Task: estimate the r2SCAN+D3(BJ) result for vanadium incorporated on the Sr sublattice in orthorhombic SrHfO3 [No. 62] (1 in every 8 substituted).
Answer: net spin moment of the cell 3 μB and largest spin moment on one atom 2.360 μB

Task: estimate the r2SCAN+D3(BJ) result for In incorporated on the Li sublattice in trigonal LiNbO3 (1 in every 8 substituted) (remark: doubtful: the moment doesn't fit the electron count, so bands are partly filled on this k-mesh).
Answer: net spin moment of the cell 0.741 μB and largest spin moment on one atom 0.104 μB

Task: estimate the DFT-r2SCAN result for Au incorporated on the Cd sublattice (site 1 of 4) in trigonal Cd4Zn2S5Se [No. 156] (1 in every 12 substituted) (remark: doubtful: the moment doesn't fit the electron count, so bands are partly filled on this k-mesh).
Answer: net spin moment of the cell 0.556 μB and largest spin moment on one atom 0.120 μB

Task: estimate the r2SCAN+D3(BJ) result for S incorporated on the As sublattice in orthorhombic Sr2CaNAs [No. 74] (1 in every 6 substituted) (remark: doubtful).
Answer: net spin moment of the cell 0.105 μB and largest spin moment on one atom 0.003 μB

Q: What does r2SCANh give for Sn incorporated on the Sb sublattice in monoclinic Na2ScSbSe4 [No. 10] (1 in every 4 substituted) (remark: doubtful)?
A: The net spin moment of the cell is 0.000 μB and the largest spin moment on one atom is 0.000 μB.

Q: What does r2SCAN+D4 give for a neutral Cs vacancy in monoclinic CsNaHgTe2 (cesium sodium mercury telluride) [No. 12] (30 atoms per supercell)?
A: The net spin moment of the cell is 0.977 μB and the largest spin moment on one atom is 0.082 μB.

Task: estimate the AM05 result for a neutral Al vacancy (site 2 of 3) in triclinic InGaAl3P5 (indium gallium aluminum phosphide) [No. 1] (40 atoms per supercell) (remark: doubtful: the moment doesn't fit the electron count, so bands are partly filled on this k-mesh).
Answer: net spin moment of the cell 1.248 μB and largest spin moment on one atom 0.153 μB

Task: estimate the HSE12 result for Te substituting for Ni in LaNiO3 [R-3c] (25% Te).
Answer: net spin moment of the cell 6 μB and largest spin moment on one atom 1.765 μB

Task: estimate the DFT-r2SCAN result for Lu incorporated on the Mo sublattice in ε-MoO3 (1 in every 8 substituted).
Answer: net spin moment of the cell 3 μB and largest spin moment on one atom 1.474 μB

Task: estimate the DFT-r2SCAN result for P incorporated on the O sublattice (3-fold site) in orthorhombic Mg2BiAsO6 [No. 63] (4.17% P substitution).
Answer: net spin moment of the cell 1 μB and largest spin moment on one atom 0.380 μB

Q: What does DFT-PBEsol give for a neutral O vacancy (site 4 of 5) in monoclinic Y6TaNbO14 (yttrium tantalum niobium oxide) [No. 12] (44 atoms per supercell) (remark: doubtful: two programs disagree under PBEsol)?
A: The net spin moment of the cell is 2 μB.

Q: What does r2SCAN+rVV10 give for Br substituting for Cl in Cs2NaFeCl6 [I4/mmm] (1 in 18)?
A: The net spin moment of the cell is 15 μB and the largest spin moment on one atom is 4.066 μB.

Q: What does r2SCAN+D3(BJ) give for a neutral I vacancy (next to 1 Bi, 8 I, 4 O and 4 Y) in tetragonal YBiO2I2 [No. 99] (24 atoms per supercell) (remark: doubtful: the moment doesn't fit the electron count, so bands are partly filled on this k-mesh)?
A: The net spin moment of the cell is 0.778 μB and the largest spin moment on one atom is 0.021 μB.

Q: What does DFT (LDA) give for a neutral Sb vacancy in monoclinic B3PAsSb [No. 8] (36 atoms per supercell)?
A: The net spin moment of the cell is 1 μB and the largest spin moment on one atom is 0.386 μB.

Q: What does DFT (LDA) give for Mo substituting for Re in ReO2F3 [P21/c] (1 in 8)?
A: The net spin moment of the cell is 1 μB and the largest spin moment on one atom is 0.725 μB.

Task: estimate the PBEsol+U result for Mo incorporated on the La sublattice in delafossite LaCuO2 (1 in every 13 substituted).
Answer: net spin moment of the cell 3 μB